DFT results

Q: What does r²SCAN give for Mg3Au2Zn (#65)?
A: The bulk modulus is 79 GPa.

Task: estimate the r²SCAN+rVV10 result for C3H8S2 (P21/c).
Answer: mean Bader charge (C) -0.17 e, mean Bader charge (H) 0.07 e and mean Bader charge (S) -0.01 e

Q: What does r²SCAN+rVV10 give for Rb2CdBr3Cl (#71)?
A: The formation energy is -1.69 eV per atom.

Q: What does r²SCAN give for Ca2Co5Si4 (#69)?
A: The electrons per atom (filled shells, Co 3d) is 8.1, the band centre from the Fermi level (filled shells, Co 3d) is -2.15 eV, the electrons per atom (filled shells, Si 3p) is 3.1 and the band centre from the Fermi level (filled shells, Si 3p) is -3.83 eV.

Task: estimate the r²SCAN result for La2IrSn8 (#123).
Answer: permittivity at 633 nm (ε1) -11 and permittivity at 633 nm (ε2) 26

Q: What does r²SCAN give for Ca2YMgSe4 (#10)?
A: The field gradient Vzz (Y) is 1.16 ×10²¹ V/m², the field gradient's asymmetry (Y) is 0.67, the field gradient Vzz (Mg) is 0.22 ×10²¹ V/m², the field gradient's asymmetry (Mg) is 0.64, the quadrupole coupling size (Mg) is 1.06 MHz and the highest NQR line (Mg) is 0.297 MHz.

Task: estimate the r²SCAN+rVV10 result for RbSbH2Br8 (P-1).
Answer: quadrupole coupling size (Sb) 35.7 MHz, highest NQR line (Sb) 10.2 MHz, field gradient Vzz (H) 1.63 ×10²¹ V/m², field gradient's asymmetry (H) 0.02, quadrupole coupling size (H) 0.113 MHz and highest NQR line (H) 0.085 MHz

Q: What does r²SCAN give for UNi4P2 (#136)?
A: The field gradient Vzz (Ni) is -1.56 ×10²¹ V/m², the field gradient's asymmetry (Ni) is 0.54, the quadrupole coupling size (Ni) is 6.11 MHz, the highest NQR line (Ni) is 3.20 MHz, the field gradient Vzz (P) is -4.42 ×10²¹ V/m² and the field gradient's asymmetry (P) is 0.73.